First-principles data

Task: estimate the DFT-PBEsol result for HgBeS2 (space group R3m) (remark: without LO-TO splitting).
Answer: highest zone-center phonon 588 cm⁻¹

Task: estimate the PET-MAD-S 1.6 (machine-learned potential) result for Ta3Nb (space group Cmcm) (remark: without LO-TO splitting).
Answer: highest zone-center phonon 177 cm⁻¹

Q: What does MACE-MPA-0 (machine-learned potential) give for ZnGeSe3 (space group R-3, rhombohedral) (remark: without LO-TO splitting)?
A: The highest zone-center phonon is 220 cm⁻¹.

Task: estimate the PET-OMat-S (machine-learned potential) result for PbSn4S5 (space group I4, tetragonal) (remark: without LO-TO splitting).
Answer: highest zone-center phonon 196 cm⁻¹